Computed values

Zn(C2H5)(acac) adsorbed on Ru(0001), acac: acetylacetonate by detailed balance with unit sticking on rev-vdW-DF2 (remark: this method missed its lab check on binding energies) => log10 of the desorption rate constant in s⁻¹ (200 °C) -8.1, log10 of the desorption rate constant in s⁻¹ (300 °C) -3.2, log10 of the desorption rate constant in s⁻¹ (400 °C) 0.2
amorphous InGaZnO4 (cooled at 3 K/ps), O atom (bonded to 3 In and 1 Ga; 3.29 Å from the defect) at an O vacancy holding two H (charge 0; as two H on metals; the missing O was bonded to 2 In and 1 Ga; nearest metals Ga at 1.9 Å, In at 2.0 Å, In at 2.5 Å, Zn at 3.1 Å and Ga at 3.4 Å) by HSE06 on r2SCAN geometries (remark: such values missed their lab check; a learned potential made the glass) => quadrupole coupling C_Q of ¹⁷O 4.38 MHz
wurtzite AlN with 4.17% Mg and 4.17% Sn on the cation sublattice, stress-free, one quasi-random Al44Mg2Sn2N48 cell, lowest unconstrained path found for polarization reversal in 48 formula units by PBEsol (remark: not checked against measurements) => switching barrier 84.8 meV per formula unit
clean (110) surface of In0.5Ga0.5As, reaction PH3(g) → PH2* + H* (dissociative adsorption; PH2 goes to the Ga atom and H to the As atom) at two bonded surface atoms (bare Ga and bare As), 1.46 nm² cell by ωB97M-V//r2SCAN+rVV10 (remark: not checked against measurements; one random arrangement of the alloy) => adsorption energy before reaction (negative if bound) -0.72 eV, reaction energy (from the separated reactants to the product) -0.50 eV